Computed values

Formula & Case & Functional & Energy cost of deforming the surface to its adsorbed geometry [eV] & ΔE$_{def}$ of the adsorbate [eV] & Adsorbate-surface interaction energy relative to the deformed fragments [eV] & E$_{ads}$,nl (nonlocal dispersion part of the adsorption energy) [eV] \\
\hline
ethanol on the clean Ni(100) surface & intact molecule, surface coverage 1.04 nm^-2 & r2SCAN+rVV10 & 0.09 & 0.06 & -1.30 & -0.30 \\
HNMe2 adsorbed on GaAs(100)-(2×2), ending in As dimers with one H each & intact molecule, surface coverage 0.78 nm^-2 & r2SCAN+rVV10 & 0.07 & 0.01 & -0.62 & -0.32 \\